First-principles data

r²SCAN+rVV10 gives the band of the antisymmetric deformation of SiH3 bonded to Sn (2 modes per cell) at the reacting site after the step SiH4(g) → SiH3* + H* (at the two atoms of one dimer (bare Si and bare Sn)) on clean Si(001)-2×1 (2.4 nm² cell) (remark: not checked against measurements; this method's intensities are noisy on Si and Ge, and weak ones by twofold or more; the product may have lower forms) an infrared intensity (per cell, field normal to the surface) of 5.5 km/mol.
GGA-PBEsol predicts that the band of the rock of CH3 bonded to Si (mixed with the antisymmetric Si-C stretch of CH3 bonded to Si; the 2nd highest in wavenumber of 3 such; 2 modes per cell) at the reacting site after the step N-H* + SiMe3Cl → N-SiMe3* + HCl on (0001)-oriented β-Si3N4 with 6.0 NH2 and 6.0 NH surface species per nm² (A_cell = 1.5 nm²) (remark: not checked against measurements; the product may have lower forms; rough, from few k-points) has an infrared intensity (per cell, summed over both in-plane directions) of 71 km/mol.
GGA-PBEsol gives the band of the O-H stretch of OH bonded to Ge (one mode per cell) at the reacting site after the step O-H* + Hf(NEtMe)4 → O-Hf(NEtMe)3* + HNEtMe on Ge(100)-(2×1) with 0.5 ML OH and 0.5 ML H (one of each on every dimer, OH all on one side of the row) (A_cell = 1.3 nm²) (remark: not checked against measurements; the product may have lower forms; rough, from few k-points) an infrared intensity (per cell, summed over both in-plane directions) of 190 km/mol.
r²SCAN+rVV10 gives the band of the C-C stretch of CH bonded to two C (mixed with the antisymmetric deformation of CH3 bonded to C; the lower in wavenumber of 2 such; one mode per cell) at the reacting site after the step O-H* + Hf(MeCp)2Me(OMe) → O-Hf(MeCp)2(OMe)* + CH4 on α-Al2O3(0001) (hydroxylated, bridging OH: 15.3 nm⁻²) (A_cell = 1.4 nm²) (remark: not checked against measurements; the product may have lower forms) an infrared intensity (per cell, field normal to the surface) of 0.0 km/mol.
rev-vdW-DF2 gives the band of the Hf-N stretch of NH2 bonded to Hf and N (mixed with the skeletal bend at NH bonded to Hf and N; one mode per cell) at the reacting site after the step O-HfCl3* + N2H4 → O-HfCl2(NHNH2)* + HCl (earlier: HfCl4 binds at O-H and loses Cl as HCl) on α-cristobalite SiO2(101) with 4.9 single silanols per nm² (1.6 nm² cell) (remark: not checked against measurements; the product may have lower forms; less sure, as it couples to atoms that were held) an infrared intensity (per cell, field normal to the surface) of 12 km/mol.
r²SCAN+rVV10 gives the band of the rock of CH3 bonded to C (mixed with the twist of CH2 bonded to C and S; the higher in wavenumber of 2 such; one mode per cell) at the reacting site after the step EtSH → SEt* + H* (EtSH dissociates at a bond to H) on bare Ru(0001) (1.0 nm² cell) (remark: not checked against measurements; the product may have lower forms) an infrared intensity (per cell, field normal to the surface) of 0.2 km/mol.
GGA-PBEsol gives the band of the bend of SiH bonded to two C and Si (the lower in wavenumber of 2 such; one mode per cell) at the reacting site after the step C2H2(g) → C2H2* (at the two atoms of one dimer (bare Si and bare Si)) on otherwise H-covered 3C-SiC(001)-2×1 (A_cell = 1.5 nm²) (remark: not checked against measurements; the product may have lower forms; less sure, as it couples to atoms that were held) an infrared intensity (per cell, field normal to the surface) of 0.1 km/mol.
GGA-PBEsol gives the band of the O-H stretch of hydrogen-bonded OH bonded to two La (one mode per cell) on hydroxylated hexagonal La2O3(0001) at a coverage of 10.0 OH per nm² (A_cell = 1.2 nm²) (remark: not checked against measurements; one of several forms of this termination; rough, from few k-points) an infrared intensity (per cell, summed over both in-plane directions) of 420 km/mol.
rev-vdW-DF2 gives the band of the Zn-F stretch of F bonded to two Zn (mixed with the antisymmetric Zn-F stretch of F bonded to two Zn; antisymmetric Zn-F stretch of F bonded to three Zn; one mode per cell) on fluorinated wurtzite ZnO(10-10), with 11.9 F per nm² (A_cell = 1.3 nm²) (remark: not checked against measurements) an infrared intensity (per cell, field normal to the surface) of 0.0 km/mol.
GGA-PBEsol gives the band of the bend of CH bonded to two C (mixed with the bend of NH bonded to C and Hf; C-C stretch of CH bonded to two C; the 3rd highest in wavenumber of 9 such; one mode per cell) at the reacting site after the step OH* + aniline → NHPh* + H2O on hydroxylated monoclinic HfO2(-111) with terminal and bridging OH densities of 2.3 and 2.3 nm⁻² respectively (A_cell = 1.3 nm²) (remark: not checked against measurements; the product may have lower forms) an infrared intensity (per cell, field normal to the surface) of 22 km/mol.
r²SCAN+rVV10 gives the band of the symmetric Si-Cl stretch of Cl bonded to Si (mixed with the Si-Si stretch of SiH bonded to two Cl and Si; one mode per cell) at the reacting site after the step SiH2Cl2(g) → SiHCl2* + H* (at the two atoms of one dimer (bare Si and bare Si)) on clean Si0.25Ge0.75(001)-2×1 (A_cell = 2.5 nm²) (remark: not checked against measurements; this method's intensities are noisy on Si and Ge, and weak ones by twofold or more; the product may have lower forms) an infrared intensity (per cell, field normal to the surface) of 23 km/mol.
rev-vdW-DF2 predicts that the band of the scissor of NH2 bonded to Al (one mode per cell) at the reacting site after the step N-H* + Hf(NEtMe)4 → N-Hf(NEtMe)3* + HNEtMe on AlN(10-10) slab with a single H adsorbed on every top-layer N and a single NH2 on every top-layer Al (A_cell = 0.9 nm²) (remark: not checked against measurements; the product may have lower forms) has an infrared intensity (per cell, field normal to the surface) of 5.5 km/mol.